formula	space group	system	theory	D(E) averaged from about 0.2 eV below to about 0.2 eV above EF [states/eV per atom]
monoclinic BaPt2GeBi	P21/m, No. 11	(010)-oriented surface, 4.7 Å film	GGA-PBEsol	0.556
1T-Ta2CS2	-	-	TM	0.254